Computed values

## GaAlN2 (Pm)
PBEsol results
calculated energy gap: 1.8 eV